* MnN [I4/mmm], +1% biaxial strain in the (001) plane: LDA average in-plane stress (σxx + σyy)/2 (tensile > 0) 5.249 GPa